DFT results

| crystal | case | method | remark | result |
|---|---|---|---|---|
| gaseous InH2(OSiMe3) | name: dihydrido(trimethylsiloxo)indium | r2SCAN-D4//ωB97X-D3(BJ) | not checked against measurements | IE_v 9.05 eV; ionization energy (adiabatic) 8.35 eV; vertical electron affinity (VEA) 0.39 eV; adiabatic EA 1.00 eV; vertical detachment energy of the anion 1.92 eV |
| gaseous SiH3(SiMe3) | name: (trimethylsilyl)silane | CCSD(T)//ωB97X-D3(BJ) | - | IE_v 9.61 eV; ionization energy (adiabatic) 8.63 eV |
| gaseous RuOBr4 | name: tetrabromooxoruthenium | PBE0-D3(BJ)//ωB97X-D3(BJ) | not checked against measurements | IE_v 9.34 eV; adiabatic IE with rearrangement upon ionization 9.24 eV; vertical electron affinity (VEA) 3.72 eV; adiabatic EA 4.30 eV; vertical detachment energy of the anion 4.62 eV |
| gaseous In(OiPr)3 | name: triisopropoxoindium | B2GP-PLYP-D3(BJ)//ωB97X-D3(BJ) | not checked against measurements | IE_v 9.50 eV; ionization energy (adiabatic) 8.62 eV; adiabatic EA 1.33 eV; vertical detachment energy of the anion 2.36 eV |
| gaseous GaCl3(C2H4) | name: trichloro(ethylene)gallium | ωB97M-V//ωB97X-D3(BJ) | not checked against measurements | IE_v 11.19 eV; adiabatic EA 2.02 eV; vertical detachment energy of the anion 3.37 eV |
| gaseous IrOF4 | name: tetrafluorooxoiridium | ωB97M-V//ωB97X-D3(BJ) | not checked against measurements; unsure, as CCSD(T) disagrees | IE_v 12.14 eV |
| gaseous AlMeI | name: iodo(methyl)aluminium | B2GP-PLYP-D3(BJ)//ωB97X-D3(BJ) | not checked against measurements | IE_v 7.49 eV; vertical electron affinity (VEA) 1.18 eV; adiabatic EA 1.70 eV; vertical detachment energy of the anion 2.06 eV |
| gaseous SbMe3 | name: trimethylantimony | B2GP-PLYP-D3(BJ)//ωB97X-D3(BJ) | not checked against measurements | IE_v 8.34 eV; ionization energy (adiabatic) 7.84 eV |
| gaseous GeEt3Cl | name: chlorotriethylgermane | PBE0-D3(BJ)//ωB97X-D3(BJ) | not checked against measurements | IE_v 9.35 eV; ionization energy (adiabatic) 8.65 eV |
| gaseous Ru(CO)4(CNMe) | name: tetracarbonyl(methyl isocyanide)ruthenium | B2GP-PLYP-D3(BJ)//ωB97X-D3(BJ) | not checked against measurements | IE_v 8.01 eV; ionization energy (adiabatic) 7.09 eV; adiabatic EA (anion relaxes to weakly associated fragments) 0.66 eV; VDE of the anionic complex of weakly interacting fragments 2.93 eV |
| gaseous nPrCOOH | name: butyric acid | PBE0-D3(BJ)//ωB97X-D3(BJ) | - | IE_v 10.36 eV |
| gaseous Rh(EtCp) | name: (ethylcyclopentadienyl)rhodium | B2GP-PLYP-D3(BJ)//ωB97X-D3(BJ) | not checked against measurements; spin-contaminated | IE_v 6.52 eV |
| gaseous PH(NMe2) | name: (dimethylamido)hydridophosphorus | r2SCAN-D4//ωB97X-D3(BJ) | not checked against measurements | IE_v 6.90 eV; ionization energy (adiabatic) 6.81 eV; vertical electron affinity (VEA) 0.04 eV; adiabatic EA 0.62 eV; vertical detachment energy of the anion 1.04 eV |
| gaseous MoO2Cl(OH) | name: chloro(hydroxo)dioxomolybdenum | r2SCAN-D4//ωB97X-D3(BJ) | not checked against measurements | IE_v 11.37 eV; ionization energy (adiabatic) 11.03 eV; vertical electron affinity (VEA) 0.79 eV; adiabatic EA 1.91 eV; vertical detachment energy of the anion 2.65 eV |
| gaseous Zn(allyl) | name: (allyl)zinc | CCSD(T)//ωB97X-D3(BJ) | not checked against measurements | IE_v 7.02 eV; ionization energy (adiabatic) 6.96 eV; vertical electron affinity (VEA) 1.08 eV; adiabatic EA 1.19 eV; vertical detachment energy of the anion 1.29 eV |
| gaseous GeCl2(OH2) | name: aquadichlorogermanium | ωB97M-V//ωB97X-D3(BJ) | not checked against measurements | IE_v 9.90 eV; ionization energy (adiabatic) 9.13 eV; adiabatic EA (anion relaxes to weakly associated fragments) 1.31 eV; VDE of the anionic complex of weakly interacting fragments 2.05 eV |
| gaseous AlMe(OEt) | name: ethoxo(methyl)aluminium | CCSD(T)//ωB97X-D3(BJ) | not checked against measurements | IE_v 7.23 eV; ionization energy (adiabatic) 6.31 eV; vertical electron affinity (VEA) 0.87 eV; adiabatic EA 1.19 eV; vertical detachment energy of the anion 1.44 eV |
| gaseous Zn(nPr) | name: propylzinc | PBE0-D3(BJ)//ωB97X-D3(BJ) | not checked against measurements | IE_v 6.97 eV; ionization energy (adiabatic) 6.85 eV; vertical electron affinity (VEA) 0.60 eV; adiabatic EA 0.76 eV; vertical detachment energy of the anion 0.79 eV |
| gaseous V(NEtMe) | name: (ethylmethylamido)vanadium | PBE0-D3(BJ)//ωB97X-D3(BJ) | not checked against measurements | IE_v 6.15 eV; adiabatic IE with rearrangement upon ionization 5.87 eV; vertical electron affinity (VEA) 0.34 eV; adiabatic EA 0.43 eV; vertical detachment energy of the anion 0.47 eV |
| gaseous WF6(SMe2) | name: (dimethyl sulfide)hexafluorotungsten | B2GP-PLYP-D3(BJ)//ωB97X-D3(BJ) | not checked against measurements | IE_v 10.49 eV; AIE (cation is a loosely bound fragment complex) 8.45 eV; vertical electron affinity (VEA) 1.68 eV; adiabatic EA (anion relaxes to weakly associated fragments) 3.12 eV |
| gaseous W(C2H4)(CO)4 | name: tetracarbonyl(ethylene)tungsten | PBE0-D3(BJ)//ωB97X-D3(BJ) | not checked against measurements | IE_v 7.95 eV; ionization energy (adiabatic) 7.84 eV; vertical electron affinity (VEA) 1.15 eV; adiabatic EA 1.76 eV; vertical detachment energy of the anion 2.32 eV |
| gaseous Te(SiMe3)2 | name: bis(trimethylsilyl)tellurium | CCSD(T)//ωB97X-D3(BJ) | not checked against measurements | IE_v 7.77 eV; ionization energy (adiabatic) 7.43 eV |
| gaseous SnH3(SiMe3) | name: trihydrido(trimethylsilyl)tin | B2GP-PLYP-D3(BJ)//ωB97X-D3(BJ) | not checked against measurements | IE_v 9.11 eV; ionization energy (adiabatic) 8.17 eV |
| gaseous NiMe | name: methylnickel | B2GP-PLYP-D3(BJ)//ωB97X-D3(BJ) | not checked against measurements; spin-contaminated | IE_v 7.66 eV; ionization energy (adiabatic) 7.65 eV; vertical electron affinity (VEA) 0.52 eV |
| gaseous WF5(NCO) | name: pentafluoro(isocyanato)tungsten | ωB97M-V//ωB97X-D3(BJ) | not checked against measurements | IE_v 12.33 eV; ionization energy (adiabatic) 11.25 eV; vertical electron affinity (VEA) 3.00 eV; adiabatic EA 3.45 eV; vertical detachment energy of the anion 4.01 eV |
| gaseous BBr3(SMe2) | name: tribromo(dimethyl sulfide)boron | CCSD(T)//ωB97X-D3(BJ) | not checked against measurements | IE_v 9.56 eV; adiabatic EA (anion relaxes to weakly associated fragments) 1.03 eV; VDE of the anionic complex of weakly interacting fragments 4.56 eV |
| gaseous CS | name: carbon monosulfide | B2GP-PLYP-D3(BJ)//ωB97X-D3(BJ) | spin-contaminated | IE_v 11.52 eV; ionization energy (adiabatic) 11.43 eV |
| gaseous ClCO | name: chloroformyl radical | CCSD(T)//ωB97X-D3(BJ) | not checked against measurements | IE_v 9.92 eV; vertical electron affinity (VEA) 1.42 eV; adiabatic EA (anion relaxes to weakly associated fragments) 3.46 eV; VDE of the anionic complex of weakly interacting fragments 3.66 eV |
| gaseous TiEtCl3 | name: trichloro(ethyl)titanium | r2SCAN-D4//ωB97X-D3(BJ) | not checked against measurements | IE_v 9.73 eV; ionization energy (adiabatic) 8.96 eV; vertical electron affinity (VEA) 1.34 eV; adiabatic EA 1.86 eV; vertical detachment energy of the anion 2.19 eV |
| gaseous Ga(NHMe) | name: (methylamido)gallium | r2SCAN-D4//ωB97X-D3(BJ) | this method's mean absolute error is over its lab check's limit | IE_v 8.38 eV |
| gaseous InH2Br | name: bromodihydridoindium | B2GP-PLYP-D3(BJ)//ωB97X-D3(BJ) | not checked against measurements | IE_v 10.15 eV; ionization energy (adiabatic) 9.69 eV; vertical electron affinity (VEA) 0.44 eV; adiabatic EA 1.07 eV; vertical detachment energy of the anion 1.96 eV |
| gaseous MoO2Br2 | name: dibromodioxomolybdenum | ωB97M-V//ωB97X-D3(BJ) | not checked against measurements | IE_v 11.24 eV; ionization energy (adiabatic) 10.97 eV; vertical electron affinity (VEA) 2.30 eV; adiabatic EA 2.90 eV |